Computed values

[GGA-PBEsol] PtAg₃ in #123: ρab (phonon-limited, 300 K) = 3.227 micro-ohm cm, phonon-induced electrical resistivity in the c direction at 300 K = 3.831 micro-ohm cm, electron-phonon interaction constant lambda = 0.174, electron mean free path λ (300 K) = 30.17 nm